Simulation summary

CsK3Na2Bi2 (P3m1, No. 156)
functional: r²SCAN+rVV10
⟨q_Bader⟩(Cs): 0.59 e
⟨q_Bader⟩(K): 0.71 e
⟨q_Bader⟩(Na): 0.74 e
⟨q_Bader⟩(Bi): -2.10 e